[DFT-r2SCAN] amorphous In-Zn oxide (In:Zn = 1:2), Zn atom (bonded to 4 O; 2.73 Å from the defect) at an O vacancy (charge +2; the missing O was bonded to 2 In and 2 Zn; nearest metals In at 2.4 Å, Zn at 2.5 Å, Zn at 2.7 Å, In at 2.8 Å and Zn at 2.9 Å) (remark: not checked against measurements; a learned potential made the glass; includes a lasting rearrangement of the glass; without the cell's charged background, about 0.2 eV higher per unit of positive charge; with the core hole its sign may differ): initial-state Zn 1s binding energy relative to the average for zinc in the defect-free film = 0.39 eV, ΔEB(Zn 1s, initial state) with respect to the same site in the defect-free cell = -0.14 eV
[DFT-r2SCAN] amorphous mixed oxide of indium, gallium and zinc in the atomic proportions 2:3:1, Zn atom (bonded to 5 O; to 4 O without the defect; 2.46 Å from the defect) at interstitial H (charge -1; as a hydroxyl; nearest metals Ga at 2.3 Å, Zn at 2.5 Å, Zn at 2.8 Å, Ga at 2.9 Å and In at 2.9 Å) (remark: not checked against measurements; a learned potential made the glass; it may ionize in a larger cell; metals trap two of the electrons, and in HSE06 such forms are almost never as stable as charge +1; without the cell's charged background, about 0.2 eV higher per unit of positive charge; with the core hole its sign may differ): initial-state Zn 1s binding energy relative to the average for zinc in the defect-free film = -0.23 eV, ΔEB(Zn 1s, initial state) with respect to the same site in the defect-free cell = -0.43 eV